DFT results

At the r²SCAN level, a (010) slab of titanium cobalt silicide TiCoSi<sub>4</sub> (space group Amm2, no. 38) (6.9-Å-thick slab) shows a mean distance to the nearest neighbour of 2.343 Å, a distance between the film's outermost nuclei of 5.715 Å and a shortest distance between two atoms of 2.214 Å.

According to PET-OMat-S (machine-learned potential), a neutral vacant Ru site (site 3 of 3) in intermetallic Ru<sub>5</sub>Pt (space group P-6m2, no. 187) (+1.5% biaxial (0001) strain, 24-atom supercell, Ru-rich conditions) has a formation energy of 3.04 eV.